Calculated properties

reaction IrCp(CO)2* → Ir(cyclo[CCHCHCHCH])(CO)2* + H* on Ir(211) precovered with 5.5 H per nm², supercell area of 1.82 nm²
functional: harmonic transition-state theory on r2SCAN+rVV10//rev-vdW-DF2
remark: the same calculation in rev-vdW-DF2 missed its lab check on clean surfaces' barriers; may be too fast, as any rise to the separated fragments isn't counted
log10 of the reactive uptake coefficient at 300 °C, excluding site blocking by the layer: 0.0

F diffusion along the coincidence interface of Cu(111) with bcc Ta(110), matched at 14:10 surface cells, rotated by 10.2°, Ta strained by 3.1% and -2.7%
functional: r2SCAN meta-GGA
remark: this method missed its lab check; an idealized interface
Em of the substitutional F–Cu vacancy pair along [-101]: 1.57 eV
Em of the substitutional F–Cu vacancy pair along [1-21]: 1.57 eV
barrier to interstitial diffusion of F along [-101]: 1.33 eV
barrier to interstitial diffusion of F along [1-21]: 1.33 eV